DFT results

3C-SiC (F-43m), interstitial P, charge +5, no free-carrier scattering by r2SCAN + T-matrix and Boltzmann transport (remark: this method missed its lab check on dopants that give free carriers; the defect's scattering is probably a little low; may not be converged in the phonon mesh) -> κ_lat(300 K) at a defect concentration of 1×10¹⁷ cm⁻³ 504 W m⁻¹ K⁻¹, lattice thermal conductivity at 300 K for a defect concentration of 1 × 10¹⁸ cm⁻³ 494 W m⁻¹ K⁻¹, κ_lat(300 K) at a defect concentration of 1×10¹⁹ cm⁻³ 426 W m⁻¹ K⁻¹, lattice thermal conductivity (LTC) with 1 × 10^20 defects/cm^3 at T = 300 K 261 W m⁻¹ K⁻¹